Li2CuP [P6_3/mmc, No. 194] was studied in r²SCAN, where its D_calc equals 3.36 g/cm3, its atomisation energy per atom equals 3.25 eV atom⁻¹ and its Fermi-level density of states equals 0.082 per eV per atom.
U2SiAs [C2/m, No. 12] was studied in r²SCAN, where its volume equals 23.4 Å³ per atom.
the (0001) ilmenite cadmium metastannate surface was studied in band alignment in G0W0 (on r²SCAN's bands), where its E_vac − E_VBM at the G0W0 level equals 7.57 eV and its one-shot GW electron affinity at the most stable facet equals 4.43 eV.
Within r²SCAN, UV2Si2C [P4/mmm, No. 123] is found to have a D_calc of 7.91 g/cm3, a ΔE vs. competing phases of -55 meV atom⁻¹, an atomisation energy per atom of 5.91 eV atom⁻¹ and a Fermi-level density of states of 0.61 per eV per atom.